{"formula": "orthorhombic Ba₃Pd₃Au₂", "sg": "Cmcm, #63", "xc": "r²SCAN", "enthalpy of formation [eV atom⁻¹]": -0.6}
{"formula": "ZnIn5", "sg": "Cmmm", "xc": "r²SCAN", "enthalpy of formation [eV atom⁻¹]": 0.1}